Computed values

Compound  Case  Functional  Remark  Energy relative to the polar Pca21 film [meV per formula unit]
Sn-doped t-Hf0.5Zr0.5O2 (P42/nmc, 6.25% Sn on cation sites)  coherent with the (001) plane of the polar phase at -2% biaxial strain, in its own most stable orientation, one SQS supercell (Hf15Zr15Sn2O64)  r²SCAN  the same calculation in r2SCAN+rVV10 missed its lab check; the tetragonal cell has distorted in this method  42.6
non-polar orthorhombic (Pbcn) HfO2 with Gd on 6.25% of the cation sites and compensating vacancies on 1.56% of the O sites  clamped to the polar phase's (001) plane at -2% biaxial strain, in its own lowest orientation, one quasi-random Hf30Gd2O63 cell  r²SCAN  not checked against measurements  13.8